Rb3OI [P63/mmc], (11-20) surface, 7.7 Å film / DFT-HSE06 / mean nearest-neighbour distance: 2.873 angstrom / extent of the slab's atomic coordinates along the surface normal: 7.047 angstrom / smallest interatomic separation: 2.606 angstrom
BiLaO2Se(010) [No. 11], slab thickness = 8.1 Å / DFT-HSE06 / mean nearest-neighbour distance: 2.364 angstrom / extent of the slab's atomic coordinates along the surface normal: 6.098 angstrom / smallest interatomic separation: 2.111 angstrom
Mo4PtTa5(110) [No. 123], slab thickness = 6.8 Å / DFT-r2SCAN / mean nearest-neighbour distance: 2.707 angstrom / extent of the slab's atomic coordinates along the surface normal: 4.518 angstrom / smallest interatomic separation: 2.663 angstrom
HfZr2(11-20) [No. 191], slab thickness = 9.9 Å / DFT-r2SCAN / mean nearest-neighbour distance: 2.952 angstrom / extent of the slab's atomic coordinates along the surface normal: 7.484 angstrom / smallest interatomic separation: 2.868 angstrom